Relaxed structures from a DFT study of interstitial Cu at the Zn core of the 30° Shockley partial in ZnSe (F-43m)

They can include metastable forms and reference structures, such as a clean host or a free molecule. Learned potentials proposed many of the starting structures, and made any amorphous part.

The defect in the dipole's cell (CuSe288Zn288), relaxed in r2SCAN:
577
Lattice="21.4935 -19.6491 0.9503 20.2659 19.6491 -1.1305 0 0 16.0278" pbc="T T T"
Se 11.008 9.317 -0.528
Zn 27.24 10.266 -0.522
Se 27.237 12.692 -0.484
Se 15.696 6.104 -0.376
Zn 24.957 6.981 -0.411
Se 17.994 9.38 -0.375
Se 24.939 9.418 -0.429
Zn 13.385 10.134 -0.426
Zn 20.311 10.21 -0.374
Se 13.386 12.666 -0.416
Se 20.317 12.663 -0.353
Zn 15.812 13.501 -0.365
Zn 22.637 13.502 -0.386
Zn 22.724 3.688 -0.269
Se 22.665 6.134 -0.349
Zn 18.011 6.918 -0.343
Se 22.667 15.949 -0.318
Zn 18.091 16.77 -0.27
Se 25.244 -0.42 -0.072
Zn 20.609 0.407 -0.085
Zn 27.488 0.472 -0.09
Zn 13.695 0.38 -0.033
Se 16.163 -3.694 0.146
Zn 18.448 -2.867 0.083
Zn 25.417 -2.876 0.119
Se 30.202 -3.612 0.23
Se 13.917 -6.967 0.329
Zn 30.135 -6.086 0.311
Zn 11.546 -2.868 0.287
Zn 9.292 -6.145 0.542
Se 9.272 -3.73 0.614
Zn 32.555 -2.899 0.579
Se 37.236 -3.707 0.661
Zn 4.727 -2.852 0.747
Se 39.692 -0.422 0.804
Se 4.805 -0.403 0.854
Se 32.769 -0.414 0.853
Zn 37.416 0.42 0.854
Zn 9.388 0.268 1.048
Zn 2.541 0.428 0.951
Se 37.581 2.866 1.058
Zn 5.119 3.67 1.195
Zn 33.082 3.8 1.204
Se 33.065 6.214 1.271
Zn 30.741 0.676 1.409
Se 9.817 2.754 1.367
Zn 7.511 6.881 1.413
Se 30.754 3.041 1.454
Zn 28.411 7.038 1.458
Se 28.407 9.459 1.469
Zn 26.088 13.514 1.533
Zn 12.177 3.5 1.6
Se 12.177 6.023 1.557
Se 26.13 6.165 1.589
Zn 14.496 6.864 1.617
Se 14.504 9.348 1.591
Se 21.469 9.395 1.628
Zn 16.83 10.171 1.627
Zn 23.777 10.233 1.582
Se 23.775 12.673 1.609
Se 16.957 2.846 1.726
Se 23.898 2.86 1.744
Zn 19.253 3.665 1.746
Zn 26.159 3.731 1.663
Se 19.189 6.12 1.667
Zn 21.493 6.946 1.654
Se 16.85 12.64 1.655
Zn 19.181 13.478 1.661
Se 19.214 15.934 1.725
Zn 21.545 16.779 1.7
Se 21.784 -0.419 1.933
Se 28.706 -0.403 1.938
Zn 17.147 0.394 1.916
Zn 24.061 0.417 1.915
Se 14.881 -0.43 1.973
Se 24.25 -16.766 2.106
Zn 19.64 -15.943 2.132
Se 19.627 -3.683 2.096
Se 26.633 -3.673 2.143
Zn 14.973 -2.873 2.138
Zn 21.923 -2.87 2.083
Se 19.7 -13.493 2.207
Se 26.656 -13.507 2.225
Zn 22.024 -12.673 2.189
Se 22.039 -10.216 2.21
Zn 17.412 -9.389 2.248
Zn 24.357 -9.409 2.228
Se 17.382 -6.948 2.228
Se 24.348 -6.946 2.19
Zn 19.685 -6.132 2.179
Zn 26.66 -6.141 2.235
Zn 28.95 -2.882 2.193
Zn 15.122 -12.639 2.292
Se 29.007 -10.272 2.317
Se 15.102 -10.209 2.328
Se 31.359 -6.956 2.344
Zn 12.749 -6.136 2.334
Se 12.703 -3.718 2.285
Zn 31.316 -9.495 2.447
Zn 10.459 -9.383 2.481
Se 10.445 -6.963 2.529
Zn 33.72 -6.143 2.566
Se 33.739 -3.686 2.584
Zn 8.134 -2.825 2.629
Se 5.829 -3.708 2.734
Zn 36.097 -2.892 2.679
Se 36.237 -0.431 2.843
Zn 40.861 0.422 2.819
Se 1.379 -0.412 2.946
Zn 6.014 0.364 2.864
Zn 33.99 0.466 2.881
Se 8.224 -0.465 2.981
Zn 36.476 3.719 3.074
Se 6.262 2.839 3.197
Se 34.151 2.891 3.185
Zn 31.909 7.03 3.292
Zn 8.662 3.486 3.386
Se 8.67 6.023 3.411
Se 29.588 6.241 3.448
Zn 29.554 3.833 3.474
Zn 10.981 6.855 3.531
Se 11.013 9.353 3.481
Zn 27.24 10.265 3.485
Se 27.237 12.691 3.522
Se 13.438 2.789 3.639
Se 15.693 6.097 3.632
Zn 24.957 6.981 3.597
Se 17.993 9.378 3.634
Se 24.938 9.418 3.579
Zn 13.335 10.169 3.583
Zn 20.309 10.207 3.634
Se 13.367 12.646 3.59
Zn 22.639 13.502 3.623
Se 27.333 2.895 3.671
Zn 15.731 3.628 3.704
Zn 22.724 3.688 3.739
Se 22.665 6.134 3.659
Zn 18.005 6.917 3.663
Se 20.321 12.661 3.658
Zn 15.696 13.469 3.656
Se 22.668 15.948 3.692
Zn 18.083 16.764 3.738
Se 20.439 2.854 3.763
Se 11.442 -0.512 3.856
Se 18.325 -0.419 3.937
Se 25.245 -0.422 3.935
Zn 20.605 0.406 3.921
Zn 27.489 0.471 3.917
Zn 13.653 0.312 3.982
Se 20.769 -16.775 4.128
Zn 23.105 -15.949 4.112
Se 16.153 -3.687 4.15
Se 23.116 -3.683 4.099
Zn 18.441 -2.866 4.089
Zn 25.421 -2.879 4.128
Se 23.17 -13.49 4.189
Zn 18.564 -12.664 4.219
Zn 25.501 -12.688 4.223
Se 18.566 -10.217 4.246
Se 25.524 -10.219 4.236
Zn 20.879 -9.4 4.215
Se 20.858 -6.948 4.185
Se 27.858 -6.95 4.247
Zn 16.209 -6.127 4.232
Zn 23.167 -6.14 4.186
Se 30.207 -3.625 4.234
Se 16.245 -13.489 4.283
Zn 13.941 -9.389 4.339
Zn 27.85 -9.432 4.311
Se 13.913 -6.96 4.332
Zn 11.562 -2.846 4.325
Zn 30.149 -6.104 4.388
Se 11.625 -10.197 4.467
Zn 9.287 -6.131 4.552
Se 9.271 -3.723 4.612
Zn 32.558 -2.903 4.593
Se 37.237 -3.72 4.671
Zn 4.727 -2.852 4.758
Se 39.691 -0.426 4.809
Se 4.805 -0.403 4.877
Se 32.768 -0.415 4.862
Zn 37.415 0.419 4.862
Zn 2.541 0.427 4.963
Se 37.582 2.866 5.065
Zn 5.109 3.676 5.185
Zn 33.081 3.8 5.211
Se 33.064 6.214 5.278
Zn 30.738 0.676 5.408
Se 9.898 2.762 5.44
Zn 7.507 6.9 5.379
Se 30.753 3.041 5.461
Se 12.187 6.08 5.546
Zn 28.411 7.037 5.465
Se 28.407 9.458 5.476
Zn 26.096 13.52 5.539
Zn 12.206 3.594 5.592
Se 26.131 6.165 5.596
Zn 14.504 6.893 5.622
Se 14.505 9.367 5.587
Se 21.47 9.397 5.635
Zn 16.826 10.186 5.634
Zn 23.778 10.236 5.589
Se 23.782 12.678 5.617
Se 16.952 2.847 5.73
Zn 26.159 3.731 5.669
Se 19.187 6.121 5.674
Zn 21.491 6.948 5.661
Se 16.847 12.649 5.651
Zn 19.171 13.48 5.664
Se 19.213 15.935 5.732
Zn 21.541 16.78 5.707
Zn 10.277 0.271 5.769
Se 23.898 2.86 5.75
Zn 19.249 3.666 5.752
Se 21.784 -0.419 5.938
Se 28.706 -0.406 5.943
Zn 17.148 0.397 5.929
Zn 24.061 0.416 5.92
Se 14.884 -0.433 5.992
Se 24.245 -16.767 6.113
Zn 19.641 -15.944 6.14
Se 19.625 -3.684 6.1
Se 26.637 -3.677 6.149
Zn 21.922 -2.87 6.088
Se 19.701 -13.493 6.215
Se 26.654 -13.503 6.226
Zn 22.025 -12.674 6.197
Se 22.039 -10.216 6.218
Zn 24.359 -9.411 6.236
Se 17.381 -6.948 6.232
Se 24.351 -6.947 6.196
Zn 19.683 -6.132 6.184
Zn 26.666 -6.149 6.245
Zn 14.982 -2.873 6.157
Zn 28.957 -2.887 6.198
Zn 15.121 -12.639 6.298
Se 29.016 -10.261 6.316
Se 15.101 -10.208 6.333
Zn 17.411 -9.389 6.254
Zn 12.751 -6.15 6.349
Se 12.715 -3.731 6.302
Zn 31.334 -9.459 6.416
Se 31.363 -6.966 6.35
Zn 10.459 -9.387 6.487
Se 10.446 -6.967 6.532
Zn 33.696 -6.175 6.534
Se 33.739 -3.701 6.591
Zn 8.165 -2.858 6.647
Se 5.844 -3.697 6.742
Zn 36.093 -2.898 6.679
Se 36.236 -0.433 6.85
Zn 40.855 0.421 6.825
Se 8.214 -0.438 6.904
Zn 5.982 0.441 6.872
Zn 33.991 0.465 6.888
Se 1.372 -0.412 6.953
Zn 36.475 3.72 7.081
Se 6.275 2.883 7.193
Se 34.151 2.891 7.192
Zn 31.908 7.03 7.3
Zn 8.671 3.613 7.37
Se 8.666 6.097 7.401
Zn 29.554 3.833 7.481
Se 29.588 6.24 7.456
Zn 10.999 6.875 7.533
Se 11.011 9.368 7.479
Zn 27.241 10.266 7.492
Se 27.238 12.692 7.53
Se 13.446 2.826 7.639
Se 15.693 6.108 7.639
Zn 24.957 6.981 7.603
Se 17.992 9.383 7.639
Se 24.939 9.418 7.585
Zn 13.333 10.176 7.58
Zn 20.307 10.21 7.64
Se 13.362 12.652 7.585
Zn 22.636 13.503 7.628
Se 27.333 2.896 7.677
Zn 15.749 3.643 7.717
Zn 22.724 3.688 7.745
Se 22.666 6.134 7.665
Zn 18.005 6.923 7.671
Se 20.318 12.663 7.661
Zn 15.693 13.464 7.653
Se 22.668 15.949 7.696
Zn 18.08 16.762 7.744
Se 20.439 2.854 7.768
Se 11.452 -0.466 7.938
Se 18.332 -0.42 7.944
Se 25.244 -0.422 7.941
Zn 20.61 0.407 7.928
Zn 27.487 0.471 7.919
Zn 13.695 0.384 7.982
Se 20.769 -16.775 8.135
Zn 23.106 -15.949 8.122
Se 23.114 -3.683 8.104
Zn 18.448 -2.867 8.097
Zn 25.42 -2.879 8.129
Se 23.172 -13.49 8.197
Zn 18.563 -12.664 8.226
Zn 25.507 -12.691 8.23
Se 25.527 -10.222 8.243
Zn 20.877 -9.4 8.221
Se 20.856 -6.948 8.19
Zn 16.213 -6.133 8.239
Zn 23.164 -6.14 8.189
Se 16.163 -3.694 8.16
Se 30.204 -3.629 8.242
Se 16.244 -13.489 8.29
Se 18.564 -10.217 8.253
Zn 13.942 -9.394 8.348
Zn 27.855 -9.436 8.311
Se 13.917 -6.967 8.343
Se 27.864 -6.952 8.258
Zn 30.181 -6.127 8.325
Zn 11.546 -2.867 8.301
Se 11.625 -10.197 8.475
Zn 9.292 -6.144 8.556
Se 9.273 -3.73 8.628
Zn 32.553 -2.908 8.589
Se 37.236 -3.722 8.675
Zn 4.727 -2.851 8.761
Se 39.69 -0.427 8.818
Se 4.806 -0.401 8.867
Se 32.768 -0.417 8.867
Zn 37.414 0.418 8.867
Zn 2.542 0.429 8.965
Zn 9.389 0.272 9.061
Se 37.581 2.865 9.071
Zn 5.121 3.671 9.205
Zn 33.082 3.8 9.217
Se 33.065 6.214 9.285
Zn 30.742 0.676 9.42
Se 9.818 2.757 9.379
Zn 7.513 6.886 9.409
Se 30.754 3.041 9.468
Se 12.168 6.038 9.55
Zn 28.411 7.038 9.472
Se 28.407 9.459 9.483
Zn 26.089 13.515 9.547
Zn 12.172 3.524 9.603
Se 26.131 6.165 9.603
Zn 14.482 6.875 9.628
Se 14.497 9.356 9.59
Se 21.469 9.395 9.641
Zn 16.818 10.18 9.638
Zn 23.776 10.233 9.596
Se 23.777 12.673 9.622
Se 16.957 2.847 9.738
Zn 26.16 3.731 9.676
Se 19.189 6.12 9.679
Zn 21.492 6.946 9.667
Se 16.844 12.645 9.654
Zn 19.169 13.478 9.668
Se 19.214 15.934 9.738
Zn 21.543 16.779 9.713
Se 23.898 2.86 9.757
Zn 19.253 3.666 9.759
Se 21.785 -0.42 9.947
Se 28.704 -0.4 9.948
Zn 17.148 0.395 9.93
Zn 24.062 0.416 9.927
Se 14.882 -0.43 9.985
Se 24.251 -16.766 10.119
Zn 19.64 -15.944 10.146
Se 19.627 -3.684 10.109
Zn 21.924 -2.87 10.095
Se 19.7 -13.494 10.221
Se 26.657 -13.507 10.238
Zn 22.023 -12.674 10.202
Se 22.038 -10.217 10.224
Zn 24.357 -9.411 10.238
Se 17.382 -6.948 10.242
Se 24.344 -6.947 10.201
Zn 19.685 -6.132 10.192
Zn 26.656 -6.147 10.235
Se 26.633 -3.675 10.154
Zn 14.973 -2.873 10.151
Zn 28.95 -2.878 10.19
Zn 15.121 -12.639 10.306
Se 29.016 -10.269 10.328
Se 15.102 -10.209 10.342
Zn 17.412 -9.389 10.262
Se 31.363 -6.964 10.345
Zn 12.749 -6.136 10.348
Se 12.704 -3.718 10.298
Zn 31.331 -9.457 10.408
Zn 10.459 -9.383 10.495
Se 10.446 -6.963 10.543
Zn 33.696 -6.172 10.524
Se 33.738 -3.699 10.593
Zn 8.135 -2.823 10.642
Se 5.829 -3.707 10.748
Zn 36.093 -2.897 10.678
Zn 40.86 0.42 10.83
Se 36.235 -0.433 10.856
Zn 6.015 0.365 10.876
Zn 33.99 0.466 10.891
Se 8.225 -0.463 10.994
Se 1.378 -0.413 10.959
Zn 36.475 3.719 11.087
Se 6.262 2.839 11.209
Se 34.151 2.891 11.199
Zn 31.909 7.03 11.306
Zn 8.662 3.488 11.395
Se 8.67 6.025 11.417
Zn 29.554 3.833 11.487
Se 29.589 6.241 11.462
Zn 10.98 6.859 11.521
Se 11.01 9.358 11.474
Zn 27.24 10.266 11.499
Se 27.237 12.691 11.536
Se 13.438 2.79 11.642
Se 15.691 6.099 11.64
Zn 24.957 6.98 11.611
Se 17.992 9.378 11.643
Se 24.939 9.418 11.592
Zn 13.333 10.171 11.578
Zn 20.308 10.207 11.645
Se 13.362 12.648 11.582
Zn 15.694 13.47 11.648
Zn 22.639 13.502 11.634
Se 27.333 2.896 11.685
Zn 15.73 3.63 11.716
Se 22.666 6.134 11.673
Zn 18.004 6.917 11.674
Se 20.32 12.661 11.664
Se 22.668 15.948 11.705
Zn 18.083 16.764 11.748
Se 20.44 2.854 11.776
Zn 22.725 3.687 11.753
Se 11.443 -0.512 11.869
Se 25.245 -0.422 11.948
Zn 20.605 0.406 11.935
Zn 27.488 0.472 11.928
Se 18.325 -0.419 11.951
Zn 13.654 0.313 11.992
Se 20.769 -16.776 12.141
Zn 23.105 -15.95 12.125
Se 23.115 -3.683 12.112
Zn 18.442 -2.867 12.103
Zn 25.42 -2.878 12.135
Se 23.169 -13.49 12.203
Zn 18.564 -12.664 12.233
Zn 25.501 -12.689 12.233
Se 25.522 -10.22 12.248
Zn 20.879 -9.401 12.228
Se 20.858 -6.948 12.199
Zn 16.21 -6.127 12.246
Zn 23.166 -6.14 12.198
Zn 30.116 -6.077 12.225
Se 16.154 -3.688 12.164
Se 30.2 -3.606 12.247
Se 16.245 -13.49 12.297
Se 18.565 -10.217 12.26
Zn 27.848 -9.434 12.304
Se 13.913 -6.96 12.346
Se 27.84 -6.949 12.263
Zn 11.563 -2.846 12.339
Zn 13.941 -9.389 12.353
Se 11.626 -10.197 12.481
Zn 9.288 -6.131 12.566
Se 9.271 -3.722 12.625
Zn 32.56 -2.902 12.587
Se 37.236 -3.72 12.678
Zn 4.727 -2.853 12.771
Se 39.691 -0.426 12.823
Se 4.804 -0.404 12.889
Se 32.769 -0.415 12.874
Zn 37.415 0.42 12.871
Zn 2.541 0.427 12.976
Se 37.582 2.866 13.078
Zn 5.107 3.674 13.196
Zn 33.082 3.8 13.224
Se 33.065 6.214 13.292
Zn 30.74 0.676 13.42
Zn 7.505 6.894 13.378
Se 9.898 2.762 13.452
Se 30.753 3.041 13.475
Se 12.196 6.073 13.54
Zn 28.411 7.036 13.479
Se 28.407 9.458 13.49
Zn 12.211 3.578 13.597
Se 26.131 6.165 13.61
Zn 14.516 6.887 13.635
Se 14.507 9.366 13.589
Se 21.47 9.397 13.648
Zn 16.834 10.177 13.645
Zn 23.778 10.236 13.602
Se 16.853 12.644 13.647
Se 23.78 12.678 13.63
Zn 26.095 13.519 13.552
Se 16.952 2.847 13.742
Zn 26.16 3.731 13.683
Se 19.187 6.12 13.686
Zn 21.492 6.947 13.674
Zn 19.183 13.481 13.671
Se 19.212 15.935 13.744
Zn 21.542 16.78 13.72
Zn 10.277 0.269 13.782
Se 23.899 2.86 13.765
Zn 19.249 3.665 13.765
Zn 17.148 0.397 13.942
Zn 24.062 0.416 13.934
Se 14.883 -0.433 14.003
Se 21.785 -0.419 13.953
Se 28.705 -0.401 13.958
Se 24.244 -16.767 14.126
Se 19.626 -3.684 14.114
Zn 21.922 -2.87 14.101
Zn 19.641 -15.943 14.153
Se 19.701 -13.493 14.229
Se 26.652 -13.504 14.239
Zn 22.025 -12.674 14.21
Se 22.039 -10.216 14.232
Zn 24.358 -9.411 14.248
Se 17.381 -6.948 14.246
Se 24.348 -6.947 14.211
Zn 19.684 -6.132 14.198
Se 26.632 -3.673 14.164
Zn 14.982 -2.873 14.17
Zn 28.946 -2.88 14.208
Zn 15.121 -12.638 14.312
Se 29.002 -10.263 14.329
Se 15.101 -10.208 14.347
Zn 17.412 -9.389 14.268
Se 31.332 -6.935 14.336
Zn 26.658 -6.141 14.257
Se 12.715 -3.731 14.316
Zn 31.309 -9.487 14.377
Zn 12.752 -6.15 14.363
Zn 10.459 -9.387 14.501
Se 10.445 -6.967 14.546
Zn 33.719 -6.137 14.498
Se 33.738 -3.687 14.603
Zn 8.165 -2.859 14.66
Zn 36.098 -2.892 14.679
Se 5.843 -3.697 14.756
Zn 40.856 0.423 14.836
Se 8.213 -0.438 14.918
Se 36.238 -0.431 14.863
Zn 5.98 0.436 14.885
Zn 33.991 0.467 14.899
Se 1.372 -0.412 14.967
Zn 36.476 3.72 15.094
Se 6.268 2.879 15.207
Se 34.151 2.892 15.206
Zn 31.909 7.03 15.314
Zn 8.662 3.594 15.383
Se 8.648 6.088 15.417
Zn 29.554 3.832 15.495
Se 29.588 6.24 15.47
Zn 11.002 6.698 15.551
Se 13.446 2.823 15.653
Se 27.333 2.896 15.693
Zn 15.751 3.636 15.73
Se 20.439 2.854 15.782
Se 11.451 -0.467 15.951
Se 18.331 -0.42 15.958
Se 20.769 -16.774 16.149
Zn 23.106 -15.948 16.136
Se 23.113 -3.682 16.12
Se 23.173 -13.489 16.211
Zn 18.563 -12.663 16.24
Zn 25.507 -12.692 16.245
Zn 20.878 -9.4 16.235
Se 20.856 -6.947 16.206
Zn 23.165 -6.139 16.206
Se 16.245 -13.488 16.304
Se 18.564 -10.216 16.267
Se 25.525 -10.222 16.258
Zn 27.849 -9.437 16.329
Cu 32.556 -7.888 16.277
Se 27.851 -6.953 16.274
Zn 16.213 -6.132 16.253
Zn 13.942 -9.394 16.362
Se 11.625 -10.197 16.489
